Compound & Case & Method & Shortest Zn–phosphoryl O bond distance [angstrom] & Longest Zn–phosphoryl O bond length [angstrom] & Bond length from Zn to the ligand's phosphoryl OH [Å] & min. Zn–water bond length [angstrom] & Maximum Zn–O(water) bond length [angstrom] \\
\hline
[Zn(H₂PO₄)₃(H₂O)₃]⁻(aq) & octahedral, singlet, ligand bound by 2 phosphoryl O and 1 phosphoryl OH, protonated at coordinated phosphoryl O and phosphoryl O ×5; ligand, in any protonation state: phosphate & B3LYP-D4/C-PCM with no outer waters & 2.061 & 2.113 & 2.246 & 2.114 & 2.155 \\